{"formula": "IrPS", "sg": "#198", "xc": "HSE06 hybrid DFT", "calculated band gap [eV]": 2.71}
{"formula": "Cd7P10", "sg": "#43", "xc": "r²SCAN+rVV10", "magnetic moment [μB/atom]": 0.00}
{"formula": "RbPrB12O", "sg": "Imm2", "case": "no spin", "xc": "r2SCAN meta-GGA", "volume [Å³/atom]": 10.8}
{"formula": "ZrHf5N4", "sg": "#12", "case": "(401) surface", "xc": "r2SCAN meta-GGA", "surface energy [J/m2]": 2.20}
{"formula": "ZrHf3O8", "sg": "#2", "xc": "HSE06 hybrid DFT", "calculated band gap [eV]": 5.56}
{"formula": "Ga2Ag13", "sg": "#2", "xc": "r2SCAN meta-GGA", "formation energy [eV/atom]": 0.00}
{"formula": "Ta2Nd2O7Cl2", "sg": "#12", "case": "(11-1) surface", "xc": "r2SCAN meta-GGA", "surface energy [J/m2]": 0.91}
{"formula": "Cs2CaBr4", "sg": "I4/mmm", "xc": "G0W0 from r²SCAN (with r²SCAN's spin-orbit coupling added)", "calculated least direct gap by G0W0 with spin-orbit coupling [eV]": 7.19, "calculated excess of the least direct gap over the band gap by G0W0 with spin-orbit coupling [eV]": 0.00}
{"formula": "RuRhS4", "sg": "#14", "xc": "r2SCAN meta-GGA", "formation energy [eV/atom]": -0.58}
{"formula": "Ti6AlC4", "sg": "Cmcm", "xc": "HSE06 hybrid DFT", "calculated band gap [eV]": 0.00}
{"formula": "Zn2K2O3", "sg": "#14", "case": "interstitial H (H_i)", "xc": "the study of a defect (r²SCAN, against HSE06's band edges)", "defect's formation energy in mid-gap, under the growth that favours it [eV]": 0.44}
{"formula": "Cu2ScSi2", "sg": "#139", "xc": "r2SCAN meta-GGA", "volume [Å³/atom]": 14.5}